Formula & Symmetry & System & Theory & Remark & Result \\
\hline
ceria (cerium(IV) oxide) & - & F_O, with chemical potentials relative to the elements of 0 eV for F and 0 eV for O & r2SCAN with HSE06 band edges & not checked against measurements & formation energy with Fermi level at valence band top (charge +1) -3.98 eV; formation energy with Fermi level in mid gap -2.17 eV \\
tetragonal GeSi₃ & #115 & P_Si, an ordered alloy, on the 1c site with 4 Si neighbours at a mean 2.36 Å, in the growth that favours it most, with chemical potentials relative to the elements of -0.36 eV for P and 0 eV for Si & r2SCAN with HSE06 band edges & not checked against measurements & formation energy with Fermi level at valence band top (charge +1) -0.14 eV; formation energy with Fermi level in mid gap 0.32 eV \\
2H-molybdenum(IV) sulfide & - & Tiᵢ, in the growth that favours it most, with chemical potentials relative to the elements of -1.96 eV for Ti & r2SCAN+rVV10 with HSE06 band edges & a lower state may be missing; not checked against measurements & formation energy with Fermi level at valence band top (charge +3) 0.61 eV; formation energy with Fermi level at valence band top (charge +2) 0.80 eV; formation energy with Fermi level at valence band top (charge +1) 1.98 eV; formation energy with Fermi level in mid gap 2.28 eV \\
4H-carborundum & - & Mg_Si, on the 2a site with 4 C neighbours at a mean 1.88 Å, with the pure elements as reservoirs & DFT-HSE06 & not checked against measurements & formation energy with Fermi level at valence band top (charge +1) 4.70 eV \\
α-beryllia & - & Zr_Be, in the growth that favours it most, with chemical potentials relative to the elements of -0.15 eV for Zr and -0.28 eV for Be & r2SCAN with HSE06 band edges & not converged with the cell's size; an unsure finite-size correction; not checked against measurements & formation energy with Fermi level at valence band top (charge +2) -4.41 eV; formation energy with Fermi level at valence band top (charge -4) 41.76 eV; formation energy with Fermi level in mid gap 5.16 eV \\
gallium(III) arsenide (GaAs) & - & Wᵢ, in the growth that favours it most, with chemical potentials relative to the elements of 0 eV for W & r2SCAN with HSE06 band edges & a lower state may be missing; an unsure finite-size correction; not checked against measurements & formation energy with Fermi level at valence band top (charge +4) 4.74 eV; formation energy with Fermi level at valence band top (charge +3) 3.96 eV \\
hexagonal cadmium(II) sulfide & - & W_Cd, in the growth that favours it most, with chemical potentials relative to the elements of 0 eV for W and -0.2 eV for Cd & r2SCAN+rVV10 with HSE06 band edges & an unsure finite-size correction; not checked against measurements & formation energy with Fermi level at valence band top (charge +3) -0.18 eV \\
hexagonal germanium oxide & - & Ga_Ge, in the growth that favours it most, with chemical potentials relative to the elements of -3.61 eV for Ga and -3.08 eV for Ge & r2SCAN with HSE06 band edges & not checked against measurements & formation energy with Fermi level at valence band top (charge -1) 4.44 eV; formation energy with Fermi level in mid gap 1.70 eV \\
alpha-stannous oxide & - & Cu_Sn, in the growth that favours it most, with chemical potentials relative to the elements of -0.03 eV for Cu and 0 eV for Sn & r2SCAN+rVV10 with HSE06 band edges & an unsure finite-size correction; not checked against measurements & formation energy with Fermi level at valence band top (charge 0) 1.58 eV; formation energy with Fermi level at valence band top (charge -1) 2.06 eV; formation energy with Fermi level in mid gap 1.58 eV \\
alpha-Al2O3 & R-3c & interstitial Ni, in the growth that favours it most, with chemical potentials relative to the elements of 0 eV for Ni & r2SCAN with HSE06 band edges & a lower state may be missing; not checked against measurements & formation energy with Fermi level at valence band top (charge +2) -2.86 eV; formation energy with Fermi level at valence band top (charge +1) 1.79 eV; formation energy with Fermi level at valence band top (charge 0) 7.60 eV; formation energy with Fermi level at valence band top (charge -1) 15.53 eV; formation energy with Fermi level at valence band top (charge -2) 22.51 eV; formation energy with Fermi level in mid gap 5.25 eV \\
CuAu-ordered GaAlAs2 & P-4m2 & P on Al's site, an ordered alloy, in the growth that favours it most, with chemical potentials relative to the elements of -0.24 eV for P and -1.25 eV for Al & r2SCAN with HSE06 band edges & the defect may not keep this charge in a larger cell; not checked against measurements & formation energy with Fermi level at valence band top (charge -2) 6.01 eV; formation energy with Fermi level at valence band top (charge -3) 8.54 eV \\
wurtzite AlN & P63mc & interstitial Pd, in the growth that favours it most, with chemical potentials relative to the elements of -0.13 eV for Pd & r2SCAN with HSE06 band edges & a lower state may be missing; not checked against measurements & formation energy with Fermi level at valence band top (charge +1) 5.19 eV; formation energy with Fermi level at valence band top (charge 0) 7.11 eV; formation energy with Fermi level at valence band top (charge -1) 12.79 eV; formation energy with Fermi level at valence band top (charge -2) 18.25 eV; formation energy with Fermi level in mid gap 7.11 eV \\
α-trisilicon tetranitride & - & Ir_Si, on the 6c site with 4 N neighbours at a mean 1.74 Å, in the growth that favours it most, with chemical potentials relative to the elements of -0.07 eV for Ir and -1.6 eV for Si & r2SCAN with HSE06 band edges & an unsure finite-size correction; not checked against measurements & formation energy with Fermi level at valence band top (charge -3) 18.07 eV; formation energy with Fermi level at valence band top (charge -4) 23.08 eV; formation energy with Fermi level at valence band top (charge -5) 28.67 eV \\
B-tantalum(V) oxide & - & Ag_Ta, in the growth that favours it most, with chemical potentials relative to the elements of 0 eV for Ag and -8.07 eV for Ta & r2SCAN with HSE06 band edges & not checked against measurements & formation energy with Fermi level at valence band top (charge -3) 10.78 eV; formation energy with Fermi level at valence band top (charge -4) 13.78 eV; formation energy with Fermi level in mid gap 3.67 eV \\
orthorhombic germanium monoselenide & - & Niᵢ, in the growth that favours it most, with chemical potentials relative to the elements of -0.59 eV for Ni & r2SCAN+rVV10 with HSE06 band edges & a lower state may be missing; the defect may not keep this charge in a larger cell; not checked against measurements & formation energy with Fermi level at valence band top (charge +3) 1.07 eV \\
tetragonal PbTiO3 & P4mm & Cl on O's site, on the 1b site with 1 Ti neighbours at a mean 1.76 Å, with chemical potentials relative to the elements of 0 eV for Cl and 0 eV for O & r2SCAN with HSE06 band edges + a polaron self-interaction correction & not checked against measurements & formation energy with Fermi level at valence band top (charge 0) 2.88 eV \\